Computed values

revPBE gives InAl3Ni2Co2 (I4mm) (remark: doubtful: it includes the strain energy of another functional's geometry) a ΔE_mix vs. P4/mmm CoNiIn2 and P4/mmm CoNiAl2 of 53.77 meV per atom.
revPBE gives In3AlNi2Co2 (I4mm) (remark: doubtful: it includes the strain energy of another functional's geometry) a ΔE_mix vs. P4/mmm CoNiIn2 and P4/mmm CoNiAl2 of 48.58 meV per atom.